First-principles data

- Sn₂HfS₆, 2D sheet, cell parameters taken from Sn₂PtS₆: hybrid DFT (HSE06) electron affinity (EA) 5.2 eV
- Mo2S2SeTe, sheet, +1.6% biaxial strain in its plane: DFT-LDA (remark: doubtful) electron affinity (EA) 4.6 eV
- WMo₂S₆, 2D sheet, biaxially strained in plane by +1.5%: HISS electron affinity (EA) 4.6 eV
- BiSb₃SeTe₅, 2D sheet, uniaxial strain of +1% in the sheet plane, transverse to the shortest primitive vector: DFT-LDA (remark: doubtful) electron affinity (EA) 4.7 eV
- SnInSbTe4, sheet: DFT (PBEsol) (remark: doubtful) electron affinity (EA) 4.9 eV
- CdCl2, sheet: DFT (PBEsol) electron affinity (EA) 3.9 eV
- B₂NSb, 2D sheet: LAK electron affinity (EA) 4.2 eV
- Hf3TiS8, sheet, +3% biaxial strain in its plane: hybrid DFT (HSE06) electron affinity (EA) 5.3 eV
- AsSbSeTe₂, 2D sheet: PBEsol+D3(BJ) (remark: doubtful) electron affinity (EA) 4.7 eV
- ordered W₀.₅Mo₀.₅S₁.₅Te₀.₅, 2D sheet, biaxially strained in plane by +0.8%: DFT (r2SCAN) (remark: doubtful) electron affinity (EA) 4.7 eV
- chromium(III) oxide chloride, 2D sheet, uniaxial strain of -1% in the sheet plane, transverse to the shortest primitive vector: PBEsol+U electron affinity (EA) 5.1 eV
- CdSnSeTe, 2D sheet, biaxially strained in plane by +1%: WC (remark: doubtful) electron affinity (EA) 4.6 eV
- AgSb2BiSe6, sheet: AM05 (remark: doubtful) electron affinity (EA) 4.9 eV
- indium trichloride, 2D sheet: HSEsol electron affinity (EA) 3.9 eV
- InB₃N₂P₂, 2D sheet: DFT (r2SCAN) (remark: doubtful) electron affinity (EA) 3.9 eV
- ordered ZrS₀.₅Se₁.₅, 2D sheet: DFT (PBEsol) electron affinity (EA) 5.3 eV
- Pb2SeTe, sheet, on the lattice of Sn2SeTe: DFT-LDA (remark: doubtful) electron affinity (EA) 3.7 eV
- TiSn₂Se₆, 2D sheet, biaxially strained in plane by +4%: BLYP electron affinity (EA) 5.6 eV
- stannous selenide, 2D sheet: HSE06@PBE electron affinity (EA) 3.2 eV
- ordered SnS₀.₅Se₀.₅, 2D sheet, biaxially strained in plane by +1.5%: PBE0@PBE electron affinity (EA) 2.9 eV
- BiSbTe₃, 2D sheet: DFT-LDA electron affinity (EA) 4.6 eV
- InSiTe₃, 2D sheet, biaxially strained in plane by -1.5%: DFT-LDA electron affinity (EA) 4.4 eV
- SnSSe, sheet: LDA+SOC (remark: doubtful) electron affinity (EA) 5.7 eV
- Ge₂Bi₂S₅, 2D sheet, cell parameters taken from Ge₂Bi₂Se₅: DFT-LDA electron affinity (EA) 5.8 eV
- cadmium dibromide, 2D sheet: DFT (r2SCAN) electron affinity (EA) 3.7 eV
- AmOCl, sheet: hybrid DFT (HSE06) (remark: doubtful) electron affinity (EA) 4.4 eV
- gallium sesquitelluride, 2D sheet: DFT (r2SCAN) electron affinity (EA) 4.4 eV
- InGa₂TeSe₂, 2D sheet, uniaxial strain of +1% in the sheet plane, transverse to the shortest primitive vector: HSE06@PBE (remark: doubtful) electron affinity (EA) 3.8 eV
- SnPbSe₂, 2D sheet, cell parameters taken from SnHgSe₂: HSE06@PBE (remark: doubtful) electron affinity (EA) 4.9 eV
- plumbous iodide, 2D sheet, biaxially strained in plane by -1%: DFT-LDA electron affinity (EA) 3.8 eV
- ScGeBiTe₄, 2D sheet, biaxially strained in plane by +1%: DFT (r2SCAN) (remark: doubtful) electron affinity (EA) 5.1 eV
- tin(II) oxide, 2D sheet: DFT-LDA electron affinity (EA) 2.8 eV